crystal; system; functional; remark; result
a free-standing (011) film of 5 cation layers cut from polar orthorhombic (Pmn21) HfO2; indexed on a 3.4 × 5.1 × 3.8 Å cell, in-plane lattice relaxed, with areas as cut, bare, faces named by its polarization as cut; LDA on r²SCAN+rVV10 geometries; "not checked against measurements; the film left that phase as it relaxed, and what it became depends on the search"; "surface excess energy per unit area relative to the parent crystal, averaged over both sides 0.947 J m-2; relative energy with the bulk monoclinic (P21/c) phase set to zero 357.7 meV per cation; vacuum level difference between the polar faces (positive minus negative) 0.00 eV"
unsupported (001) nanosheet comprising 3 cationic layers of orthorhombic Pca21-Hf0.5Zr0.5O2; P ∥ c, alternating Hf/Zr planes, unpassivated; LDA on r²SCAN+rVV10 geometries; "not checked against measurements; includes the effect of the field from its faces' net charge; it may have no barrier to the lower form; only metastable"; "surface excess energy per unit area relative to the parent crystal, averaged over both sides 2.424 J m-2; relative energy with the bulk monoclinic (P21/c) phase set to zero 1377.7 meV per cation"
unsupported (001) nanosheet comprising 6 cationic layers of orthorhombic Pca21-ZrO2; polar axis ∥ c, 1×2 cell (53 Å²), F⁻ added on the (+) face and O→F substitution on the (−) face, 1 each per cell; r²SCAN on r²SCAN+rVV10 geometries; "not checked against measurements; includes the effect of the field from its faces' net charge"; "surface excess energy per unit area, averaged over the top and bottom surfaces and referenced to the crystal and free HF and H2O at 0 K 1.331 J m-2; total energy referenced to the monoclinic (P21/c) bulk crystal and isolated HF and H2O at T = 0 K 419.6 meV per cation"
C2/m β-Ga2O3 as a free-standing (010) film of 3 cation layers; indexed with a = 12.2 Å, b = 3.0 Å, c = 5.8 Å, no adsorbates; r²SCAN+rVV10; "not checked against measurements; the film left that phase as it relaxed, and what it became depends on the search"; "surface excess energy per unit area relative to the parent crystal, averaged over both sides 1.343 J m-2; energy relative to the bulk β (C2/m) phase 965.8 meV per cation; size of the vacuum-level shift from one face to the other 0.00 eV"
a free-standing (0001) film of 6 cation layers cut from wurtzite (P63mc) AlN; 2×2 cell, with 2 × (F⁻ added on the positive face and H⁺ added on the negative face) per 33 Å² cell; HSE06 on r²SCAN+rVV10 geometries; "not checked against measurements; includes the effect of the field from its faces' net charge"; "surface excess energy per unit area relative to the parent crystal and gaseous HF at 0 K, averaged over both sides 0.778 J m-2; excess energy over bulk wurtzite (space group P63mc) and isolated HF at 0 K 134.8 meV per cation"